Simulation summary

Within r2SCAN on r2SCAN+rVV10 geometries, a C atom (in a molecule with no bond to the surface; bonded to H and 2 C; one of 3 alike) of intact adsorbed pyridine on amorphous SiO$_{2}$ bearing 4.1 OH groups per square nanometer (coverage 0.69 × 10¹⁴ cm⁻²) (remark: one small patch, and a learned potential made the glass; the surface is metastable, as it has a lower form) is found to have an atoms-in-molecules (AIM) charge on C in the ground state of 0.05 e, a q$_{Bader}$(C) with the core hole (hole charge included) of -1.24 e, a gain in QTAIM electron population of the adsorbate due to the core hole (exaggerates the charge transfer) of 0.07 and a range (max − min) of C 1s shifts over like atoms in the initial-state approximation of 0.17 eV. A C atom (in C6H18HfN3; bonded to 3 H and N; one of 6 alike) of the adsorbed product of the step Hf(NMe2)4 → Hf(NMe2)3* + NMe2* on pristine monoclinic HfO$_{2}$(-111) (coverage 0.76 × 10¹⁴ cm⁻²) was studied in r2SCAN on r2SCAN+rVV10 geometries (remark: the product may have lower forms), where its atoms-in-molecules (AIM) charge on C in the ground state equals 0.44 e, its q$_{Bader}$(C) with the core hole (hole charge included) equals -0.74 e, its gain in QTAIM electron population of the adsorbate due to the core hole (exaggerates the charge transfer) equals 0.21 and its range (max − min) of C 1s shifts over like atoms in the initial-state approximation equals 0.55 eV.